Calculated properties

We ran CAM-B3LYP on Ga_As (6-fold site) in α-arsenic(III) telluride in C2/m (1 in 12) and found that its calculated width of the largest electronic gap close to EF is 2.933 eV and its calculated E_gap (HOMO-LUMO) is 2.933 eV. In experiments on undoped As2Te3 (C2/m), the band gap is 1.0 eV (298 K).

When Cu substituting for Zn in MgCdZnSe3 in Cm (1 in 6) is calculated with DFT (r2SCAN), the calculated width of the largest electronic gap close to EF is 1.509 eV and the calculated E_gap (HOMO-LUMO) is 0.086 eV.

When Br_I (5-fold site) in caesium calcium iodide in Cmcm (1 in 18) is calculated with DFT (r2SCAN), the calculated width of the largest electronic gap close to EF is 3.986 eV and the calculated E_gap (HOMO-LUMO) is 3.986 eV.

We ran SCAN+rVV10 on Ag_Li (site 1 of 3) in Li3 Np1 O4 in Fmmm (1 in 12) (remark: doubtful) and found that its calculated width of the largest electronic gap close to EF is 0.853 eV.

We ran r2SCAN+rVV10 on As2 Ga1 In5 P4 in P-4m2 and found that its calculated width of the largest electronic gap close to EF is 0.739 eV and its calculated E_gap (HOMO-LUMO) is 0.739 eV.

When K1 Mg2 Na1 P2 in P4mm is calculated with TPSSh, the calculated width of the largest electronic gap close to EF is 2.185 eV and the calculated E_gap (HOMO-LUMO) is 2.185 eV.

When H_i[0] in Cd4 S1 Se1 Te2 in P-4m2 (32-atom cell) is calculated with hybrid DFT (HSE06), the calculated width of the largest electronic gap close to EF is 1.323 eV and the calculated E_gap (HOMO-LUMO) is 0.000 eV.

We ran TASK on Ba2 Ce1 O6 Pt1 in Fm-3m and found that its calculated width of the largest electronic gap close to EF is 1.726 eV and its calculated E_gap (HOMO-LUMO) is 1.726 eV.

We ran hybrid DFT (HSE06) on beta-TaNO in P21/c and found that its calculated width of the largest electronic gap close to EF is 3.163 eV and its calculated E_gap (HOMO-LUMO) is 3.163 eV. Measurements on it find a band gap of 2.5 eV (approximate value).

When Ba_Sr in Ca1 Hg1 P2 Sr1 in Cmc2_1 (1 in 6) is calculated with DFT (r2SCAN), the calculated width of the largest electronic gap close to EF is 0.825 eV and the calculated E_gap (HOMO-LUMO) is 0.825 eV.

When LiMoS2 in P-1 is calculated with HISS, the calculated width of the largest electronic gap close to EF is 1.771 eV and the calculated E_gap (HOMO-LUMO) is 1.771 eV.

When O substituting for B (5-fold site) in MgB4 in Pnma (1 in 32) is calculated with hybrid DFT (HSE06), the calculated width of the largest electronic gap close to EF is 0.772 eV and the calculated E_gap (HOMO-LUMO) is 0.000 eV.

We ran hybrid DFT (HSE06) on caesium silver indium chloride in I4/mmm and found that its calculated width of the largest electronic gap close to EF is 2.575 eV and its calculated E_gap (HOMO-LUMO) is 2.575 eV.

When Al3P2Sb in P3m1 is calculated with DFT-LDA, the calculated width of the largest electronic gap close to EF is 0.261 eV and the calculated E_gap (HOMO-LUMO) is 0.261 eV.

When I_Br in Ba3 Br1 In1 Se4 in Fmmm (1 in 4) is calculated with DFT (r2SCAN), the calculated width of the largest electronic gap close to EF is 2.662 eV and the calculated E_gap (HOMO-LUMO) is 2.662 eV.

When Bi_Te (next to 3 Mo) in Mo3 S2 Te6 W1 in Imm2 (1 in 12) is calculated with DFT-LDA, the calculated width of the largest electronic gap close to EF is 0.522 eV and the calculated E_gap (HOMO-LUMO) is 0.000 eV.